Computed values

We ran hybrid DFT (HSE06) on Cd(SeCN)2 (C2/m) and found that its calculated bandgap is 3.70 eV.

When GeO4Tl4 (No. 88) is calculated with G0W0 with spin-orbit coupling, the calculated bandgap is 3.09 eV.